1. 2H-tungsten diselenide (#194), under uniaxial strain of -2% in the [0001] direction: DD-RSH-CAM computed band-gap energy 1.3 eV [experiment: unstrained WSe2 (2H, P63/mmc): band gap 1.2 eV (bulk, indirect)]
2. GaBNAs (P-6m2), at 1.5 GPa: PBE0 computed lowest direct band-gap energy E_dir 1.172 eV
3. BaMnCoP2 (#119): DFT-HSE06 K0 97 GPa
4. Sc3ZnO (P63/m): revTPSS (remark: doubtful: it includes the strain energy of another functional's geometry) enthalpy of formation -1.3 eV atom⁻¹
5. Ba2ZnSeO6 (#225): DFT-HSE06 (remark: doubtful) hole effective mass (harmonic mean over directions) 1.430 mₑ
6. ZrMn2O6 (#162), at 10 GPa: DFT-HSE06 (remark: not the ground state) lattice parameter along the a axis 4.785 Å, cell length c 4.477 Å, crystal density 5.556 g/cm^3, average nearest-neighbour interatomic distance 1.882 Å, shortest Mn nearest-neighbour distance 1.856 Å, longest center-to-vertex distance in the Mn coordination polyhedron 1.856 Å
7. Fe3Al (Fm-3m): DFT-r2SCAN DOS within ~0.2 eV of EF 0.945 states/eV per atom, mean carrier speed at the Fermi energy 3.033 10⁵ m/s, degree of spin polarisation around EF -64.87 %, highest spin moment of any atom 2.654 μ_B [experiment: ordered moment 1.46 μB (for Fe, Fe II site, average)]
8. Ti2MoAlC2 (#156): MACE-MPA-0 (machine-learned potential) c44 108.2 GPa, Poisson's ratio νH in the Hill approximation 0.232, polycrystalline longitudinal sound velocity 7.723 km/s, transverse elastic wave velocity in the polycrystal 4.562 km/s, elastic-constant Debye temperature TD 648.3 K
9. Ru2Rh4InGa5 (I4/mmm): PET-OMat-S (machine-learned potential) transverse elastic wave velocity in the polycrystal 2.629 km/s, elastic-constant Debye temperature TD 359.9 K
10. CoCu5 (#123), under uniaxial strain of +2.25% in the [001] direction: DFT-HSE06 (remark: doubtful: the result may have an error that comes from the set-up or the analysis) softest optical mode frequency at q = 0 (negative if unstable) -131.5 cm⁻¹
11. LiCuInAlTe4 (#82), under uniaxial strain of +3% in the [110] direction: DFT-r2SCAN V/N 30 Å³ per atom
12. Tl3BiS4 (I4/mmm): DFT-HSE06 softest optical mode frequency at q = 0 (negative if unstable) -111.8 cm⁻¹
13. A15 V3Si (Pm-3n), +1.6% uniaxial strain along [111]: MACE-MPA-0 (machine-learned potential) (remark: without LO-TO splitting) highest phonon wavenumber at q = 0 (without LO–TO splitting) 303 cm⁻¹
14. ZrIn2Al (#119): DFT-r2SCAN (remark: without LO-TO splitting) highest phonon wavenumber at q = 0 (without LO–TO splitting) 217 cm⁻¹
15. Ta3Sn (#223): DFT-r2SCAN DOS within ~0.4 eV of EF 0.958 states/eV per atom, Γ-point frequency of the computational cell's topmost phonon branch 200.6 cm⁻¹
16. MgYAuGa (F-43m), +2% uniaxial strain along [110]: DFT-r2SCAN softest optical mode frequency at q = 0 (negative if unstable) 78.39 cm⁻¹
17. La2PdSn3 (Cm): DFT-r2SCAN (remark: doubtful) electron-phonon coupling parameter 0.564, electronic mean free path ℓ at room temperature 2.312 nm
18. In3Al2AsSb4 (R3m): PBEsol+D3(BJ) V/N 30 Å³ per atom
19. Cd4Zn2Se5Te (P3m1), at 1.5 GPa: HISS+SOC computed lowest direct band-gap energy E_dir 0.781 eV
20. magnesium metagermanate ilmenite: DFT-PBEsol c44 85.62 GPa, Poisson's ratio νH in the Hill approximation 0.264, polycrystalline longitudinal sound velocity 7.947 km/s, transverse elastic wave velocity in the polycrystal 4.502 km/s, elastic-constant Debye temperature TD 697.0 K [experiment: longitudinal speed of sound 7.97 km/s (ilmenite structure, polycrystal), transverse speed of sound 4.21 km/s (ilmenite structure, polycrystal)]
21. Ba5In (P4/mmm), -2.4% biaxial strain in the (100) plane: DFT-HSE06 computed band-gap energy 0.0 eV
22. Ba2Ca4SeS5 (#12): DFT-PBEsol V/N 26 Å³ per atom
23. NaAg2InCl6 (#146): G0W0+BSE refractive index at 589 nm including excitonic effects 1.915
24. PbMg4Te2Se3 (Cm): DFT-HSE06 computed band-gap energy 2.5 eV